First-principles data

compound	symmetry	functional	result
FeSc2PuO8	Cmmm	r2SCAN+U shifted to the HSE06 gap	refractive index in the long-wavelength limit 2.40; high-frequency dielectric constant 5.77; refractive index n (λ = 589 nm) 2.64; optical birefringence (λ → ∞) 0.329; birefringence at 589 nm 0.499; absorption threshold for vertical transitions at α = 1 μm⁻¹ 2.62 eV
orthorhombic Co1 Cr1 Rb2 Se4	No. 70	r2SCAN+rVV10	net magnetic moment μ 0.00 μB per atom
Ti2Co3Pt3	Pmmm	r²SCAN	mean imaginary part of the interband dielectric function from 800 to 2500 nm 22
monoclinic Co1 Na2 Ni2 O6	No. 12	r2SCAN+U	net magnetic moment μ 0.00 μB per atom
La4YTe5	I4/mmm	r2SCAN+rVV10	mean atomic volume 32.8 Å3/atom
orthorhombic Ba2 Bi1 Ge1 S5	No. 36	r2SCAN+rVV10	magnitude of the Ge quadrupole coupling constant 36.6 MHz; Ge NQR frequency ν_NQR (highest line) 6.02 MHz
monoclinic Cs1 Pa1 Pd1 Te3	No. 11	HSE06	largest absolute integrated magnetization in any Pa atomic sphere 0.26 μB
tetragonal Al1 Au5 Zn4	No. 123	r²SCAN	formation energy -0.24 eV/atom